Calculated properties

At the rev-vdW-DF2 level, neutral antisite Pt on the Sn sublattice in PtSnTe₄ [#10] (24 atoms per supercell) shows an average displacement of first-nearest-neighbor atoms away from the defect site of -0.248 Å and a maximum atomic displacement in the host lattice of 0.264 Å.
According to PBE+D3(BJ), a neutral S-on-Se antisite (site 5 of 5) in WMo3S3Se5 [P3m1] (36-atom cell) has an average displacement of first-nearest-neighbor atoms away from the defect site of -0.034 Å and a maximum atomic displacement in the host lattice of 0.035 Å.
According to r2SCAN, the neutral C vacancy in C₃Ge₅ [#215] (32 atoms per supercell) has an average displacement of first-nearest-neighbor atoms away from the defect site of 0.035 Å and a maximum atomic displacement in the host lattice of 0.395 Å.
At the LDA level, neutral antisite Ni on the Pd sublattice in NiPdSi [#157] (27 atoms per supercell) shows an average displacement of first-nearest-neighbor atoms away from the defect site of -0.052 Å and a maximum atomic displacement in the host lattice of 0.112 Å.
According to PBEsol, the neutral Ge vacancy (3-fold site) in C₂Ge₃S₂ [#143] (28 atoms per supercell) has an average displacement of first-nearest-neighbor atoms away from the defect site of -0.458 Å.
According to r2SCAN, neutral antisite C on the Si sublattice in C₂SiTa [#160] (28 atoms per supercell) has an average displacement of first-nearest-neighbor atoms away from the defect site of -0.246 Å and a maximum atomic displacement in the host lattice of 0.355 Å.
According to PBE+D3(BJ), a neutral Mo vacancy (next to 6 S) in Mo2S3Se [P3m1] (24-atom cell) has an average displacement of first-nearest-neighbor atoms away from the defect site of -0.001 Å and a maximum atomic displacement in the host lattice of 0.038 Å.
At the PBE+D3(BJ) level, the neutral Se vacancy in 2H-tungsten diselenide (24 atoms per supercell) shows an average displacement of first-nearest-neighbor atoms away from the defect site of -0.078 Å and a maximum atomic displacement in the host lattice of 0.096 Å.
According to PBE, the neutral As vacancy in zinc-blende indium(III) arsenide [#216] (32 atoms per supercell) has an average displacement of first-nearest-neighbor atoms away from the defect site of -0.239 Å and a maximum atomic displacement in the host lattice of 0.239 Å.
According to PBEsol, the neutral Zn vacancy (site 3 of 4) in 8H-zinc(II) sulfide (48 atoms per supercell) has an average displacement of first-nearest-neighbor atoms away from the defect site of -0.093 Å and a maximum atomic displacement in the host lattice of 0.126 Å.
According to PBE+D3(BJ), a neutral Sb vacancy (site 1 of 3) in BiSb3Te6 [Cm] (30-atom cell) has an average displacement of first-nearest-neighbor atoms away from the defect site of -0.064 Å and a maximum atomic displacement in the host lattice of 0.150 Å.
According to PBE, a neutral Ga-on-P antisite in Ga2PSb [P-4m2] (32-atom cell) has an average displacement of first-nearest-neighbor atoms away from the defect site of 0.062 Å and a maximum atomic displacement in the host lattice of 0.172 Å.
At the rev-vdW-DF2 level, the neutral Se vacancy (site 2 of 7) in Mo₂SSe₇Sn₂ [#156] (36 atoms per supercell) shows an average displacement of first-nearest-neighbor atoms away from the defect site of 0.303 Å and a maximum atomic displacement in the host lattice of 1.644 Å.
At the r2SCAN level, neutral antisite Y on the Sc sublattice (site 1 of 2) in InN₅Sc₂Y₂ [#160] (30 atoms per supercell) shows an average displacement of first-nearest-neighbor atoms away from the defect site of 0.067 Å and a maximum atomic displacement in the host lattice of 0.077 Å.
According to PBEsol, the neutral La vacancy in LaPd₂Zn [#194] (32 atoms per supercell) has an average displacement of first-nearest-neighbor atoms away from the defect site of -0.072 Å and a maximum atomic displacement in the host lattice of 0.394 Å.
At the PBEsol level, the neutral Al vacancy in Al₃As₄Ga [#215] (32 atoms per supercell) shows an average displacement of first-nearest-neighbor atoms away from the defect site of -0.202 Å and a maximum atomic displacement in the host lattice of 0.202 Å.
According to r2SCAN, the neutral O vacancy (5-fold site) in magnesium metatitanate [#12] (30 atoms per supercell) has an average displacement of first-nearest-neighbor atoms away from the defect site of 0.059 Å and a maximum atomic displacement in the host lattice of 0.078 Å.
According to PBE, the neutral Al vacancy in lithium aluminum disulfide [#156] (36 atoms per supercell) has an average displacement of first-nearest-neighbor atoms away from the defect site of 0.198 Å and a maximum atomic displacement in the host lattice of 0.464 Å.
According to PBE, the neutral Si vacancy (site 1 of 3) in Ge₃Si₂Sn [#8] (36 atoms per supercell) has an average displacement of first-nearest-neighbor atoms away from the defect site of -0.368 Å and a maximum atomic displacement in the host lattice of 0.499 Å.
According to r2SCAN+D3(BJ), neutral antisite Nb on the W sublattice in MoNbSe₈W₂ [#187] (36 atoms per supercell) has an average displacement of first-nearest-neighbor atoms away from the defect site of 0.035 Å and a maximum atomic displacement in the host lattice of 0.043 Å.
At the PBEsol level, the neutral Ca vacancy in calcite (calcium carbonate) (40 atoms per supercell) shows an average displacement of first-nearest-neighbor atoms away from the defect site of 0.153 Å and a maximum atomic displacement in the host lattice of 0.185 Å.
At the PBE level, a neutral Zn vacancy in MgZnO2 [P3m1] (36-atom cell) shows an average displacement of first-nearest-neighbor atoms away from the defect site of 0.255 Å and a maximum atomic displacement in the host lattice of 0.375 Å.
According to PBE, neutral antisite Al on the Fe sublattice in AlB₂Fe₂ MAB phase (25 atoms per supercell) has an average displacement of first-nearest-neighbor atoms away from the defect site of 0.061 Å and a maximum atomic displacement in the host lattice of 0.110 Å.
At the r2SCAN level, the neutral Te vacancy (site 4 of 5) in MgTe₅Zn₄ [#8] (30 atoms per supercell) shows an average displacement of first-nearest-neighbor atoms away from the defect site of -0.029 Å and a maximum atomic displacement in the host lattice of 1.192 Å.